Computed values

[DFT (r2SCAN)] HfZrSbAs(11-20) surface (P-6m2), 9.7 Å thick film: work function φ = 3.99 eV
[Stillinger-Weber (force field)] Cd2Zn2Se3Te (R3m): lowest zone-center optical phonon frequency (negative if imaginary) = 49.04 cm-1
[DFT (PBEsol)] MoRu6Al5 (Immm): E_form = -0.58 eV/atom
[PET-OMat-S (machine-learned potential)] MgSc2SnSi (Pmc21): modulus of rigidity (Hill average) = 45.48 GPa, modulus of elasticity (Hill average) = 113.6 GPa, maximum zone-centre vibrational frequency of the computational cell = 328.0 cm-1, ΔE_mix vs. P4/mbm MgSc2Sn2 and P4/mbm MgSc2Si2 = 35.07 meV per atom, isotropic Poisson ratio (VRH) = 0.249, polycrystalline longitudinal sound velocity = 5.758 km/s
[DFT (r2SCAN)] RhNiAl2 (P4/mmm), Pt_Rh defect (next to 8 Al and 6 Ni), Pt doping level: 8.33%: density of states within about 0.4 eV of the Fermi energy = 0.480 states/eV per atom
[DFT (PBEsol)] Ti4RhAg(110) surface (P4/mmm), 6.4 Å thick film: work function φ = 4.06 eV
[AM05+U] NiAl2O4 (I41/amd): spin polarization around the Fermi energy = -100 %, max. atomic spin moment ms = 1.674 μ_B
[r2SCAN+D3(BJ)] HfS2Cl2 (C2/m), isolated sheet, 1 monolayer: calculated Eg (direct) = 2.251 eV
[PET-MAD-S 1.6 (machine-learned potential)] NaRaIrH6(110) surface (F-43m), 5.6 Å thick film: specific surface energy = 0.35 J/m^2
[DFT (PBEsol)] Ti2VGe2(101) surface (P4/mbm), 6.2 Å thick film: calculated band gap = 0.00 eV
[GW (G0W0@PBE)] Sr2CdO3(001) surface (Immm), 10.4 Å thick film: calculated band gap = 2.23 eV
[hybrid DFT (HSE06)] Mo2GaC MAX phase, Cl_C defect, 1 out of 8 (remark: doubtful: it includes the strain energy of another functional's geometry): energy of substitution = 3.10 eV
[hybrid DFT (HSE06)] PtPd3Te8 (C2/m): density of states within about 0.4 eV of the Fermi energy = 0.361 states/eV per atom
[DFT (r2SCAN)] B6P5As (Cm), Vac_P (q = 0) defect (site 1 of 5), 24-atom cell, μi = μi(pure element) (remark: doubtful: the cell, or its vacuum, may be too small for this result): E_form = 4.72 eV
[DFT (r2SCAN)] In2TeS(110) surface (Pmn21), 15.6 Å thick film: electron affinity = 4.09 eV
[GFN1-xTB (tight binding)] Al3Ga2NP4 (Imm2): polycrystalline longitudinal sound velocity = 6.406 km/s, shear sound speed (polycrystalline) = 3.587 km/s, Debye temperature from elastic constants = 439.2 K
[DFT (r2SCAN)] Hg3Zn5S4Te4 (Pm), Cl_Te defect (site 4 of 4), 1 out of 8: energy of substitution = 0.07 eV
[DFT (r2SCAN)] HfTiNiSi3(010) surface (Amm2), 7.4 Å thick film: density of states within about 0.2 eV of the Fermi energy = 0.633 states/eV per atom
[optB88-vdW] Ca12GaAu15 (R-3): density of states within about 0.4 eV of the Fermi energy = 0.458 states/eV per atom
[r2SCAN+rVV10+SOC] Pb4Cd2S3Se3 (C2/m): CBM effective mass = 0.20 m₀
[DFT (r2SCAN)] InAl4As4Sb (Imm2): mass per unit volume = 4.263 g/cc, average nearest-neighbor distance = 2.509 Å, average nearest-neighbor distance around In (CN = 4) = 2.688 Å
[hybrid DFT (HSE06)] SrCaGa2 (Amm2), (110) surface, 9.1 Å film: density of states within about 0.2 eV of the Fermi energy = 0.455 states/eV per atom
[DFT (r2SCAN)] Au3Cu, (0001) film, about 12 Å thick ({0001} on the underlying hexagonal axes), with Ag for the outermost Au (remark: doubtful): work function φ = 4.79 eV
[r2SCAN+D3(BJ)] Y3Ge2(100) surface (P4/mbm), 3.8 Å thick film: density of states within about 0.2 eV of the Fermi energy = 1.427 states/eV per atom
[r2SCAN+D3(BJ)] Sn4S3Se3Te2 (Pm): cell length a = 6.620 Å, b-axis length = 3.821 Å, c-axis length = 12.60 Å
[r2SCAN+SOC] MgCuSb (Cmc21), Se substituting for Sb, 1 in 8: density of states within about 0.4 eV of the Fermi energy = 0.166 states/eV per atom
[DFT (PBEsol)] Hf2PdGe2(100) surface (P4/mbm), 9.8 Å thick film: specific surface energy = 1.99 J/m^2
[optPBE-vdW] Li3AcBi2(11-20) surface (P-3m1), 9.5 Å thick film (remark: doubtful: it includes the strain energy of another functional's geometry): specific surface energy = 0.69 J/m^2
[DFT (r2SCAN)] Mg2Si (Fm-3m), Pd_Mg defect, 1 out of 32: energy of substitution = 0.60 eV
[r2SCAN+rVV10] CrAu8 (I4/mmm), Pd_Au defect (next to 10 Au and 2 Cr), 1 out of 24 (remark: doubtful): net magnetic moment of the simulation cell (spin only) = 13.73 μ_B
[DFT (PBEsol)] Hf3ZrBi2As2(11-20) surface (P3m1), 7.8 Å thick film: work function φ = 4.13 eV
[hybrid DFT (HSE06)] CoPt8(100) surface (I4/mmm), 16.5 Å thick film (remark: doubtful: it includes the strain energy of another functional's geometry): specific surface energy = 2.23 J/m^2